Computed values

Q: What does MACE-MPA-0 (machine-learned potential) give for a (0001) slab of ilmenite-type NbLiO3 (t_film = 18.9 Å)?
A: The surface energy is 0.4 J/m2.

Task: estimate the GGA-PBE result for a (111) slab of face-centered cubic Rh (t_film = 19.7 Å).
Answer: surface energy 2.0 J/m2